First-principles data

compound; space group; system; functional; remark; result
intermetallic BaYZn4; Immm; -; rev-vdW-DF2; -; calculated band gap 0.00 eV
Ga5P4Sb; Imm2; -; DD-r2SCANH; -; calculated band gap 1.46 eV
GaBNP; P3m1; at 4 GPa; PBEsol on HSE06 bands+SOC; -; "300 K electron mobility averaged over x, y and z 1088 cm² V⁻¹ s⁻¹; electron mobility in the ab plane at 300 K 944.1 cm² V⁻¹ s⁻¹; c-axis electron mobility at 300 K 1375 cm² V⁻¹ s⁻¹; isotropically averaged hole mobility (T = 300 K) 228.5 cm² V⁻¹ s⁻¹; hole mobility within the (001) plane at 300 K 299.0 cm² V⁻¹ s⁻¹; μh,c (300 K) 87.49 cm² V⁻¹ s⁻¹"
intermetallic HfAgIn; P63/mmc; in the unit cell of HfPdIn; DFT-r2SCAN; -; "300 K lattice-scattering resistivity in the basal plane 63.54 uOhm cm; phonon contribution to the c-axis resistivity at 300 K 9.884 uOhm cm; electron-phonon coupling strength λ 0.481; conduction-electron mean free path at 300 K 5.000 nm"
LiGeN; P63mc; -; DFT-r2SCAN; -; average volume per atom 12.0 Å³ per atom
Pb2CdS2Se; P-3m1; -; OFR2; -; average volume per atom 24.5 Å³ per atom
Cd4SnSiO8; I-4; -; ωB97X; -; calculated band gap 7.40 eV
intermetallic Ta2V2WCr; P4mm; -; LDA (VWN); -; DOS within ~0.2 eV of EF 1.135 states/eV per atom
potassium sodium selenide KNa3Se2; P-4m2; -; DFT-PBEsol; -; average volume per atom 28.8 Å³ per atom
lanthanum iron indium boride LaFe2In2B; P4/mmm; -; PET-OMat-S (machine-learned potential); without LO-TO splitting; highest Γ-point phonon frequency 459 cm-1
RbInGeBr6; P312; -; DFT (LDA); -; "average ε∞ 3.658; zero-frequency electronic refractive index (directional average) 1.913"
SiTiN2O; I4mm; -; DFT-PBEsol; -; harmonic average of the effective mass of holes over crystal directions 0.714 m_0
magnesium lanthanum nitride MgLa3N; Pm-3m; -; MACE-MPA-0 (machine-learned potential); without LO-TO splitting; highest Γ-point phonon frequency 153 cm-1
In4AlPAs4; R3m; -3% uniaxial strain along [11-20]; DFT-HSE06; -; "calculated direct band gap 0.819 eV; E(ε) − E(0) 7.108 meV per atom; uniaxial tensile stress (negative in compression) -2.859 GPa"
rubidium chromium fluoride RbCrF6; R-3; -3.6% (0001) biaxial strain; DFT-PBEsol; without LO-TO splitting; highest Γ-point phonon frequency 654 cm-1
VCu2; Immm; -; PET-OMat-S (machine-learned potential); without LO-TO splitting; highest Γ-point phonon frequency 263 cm-1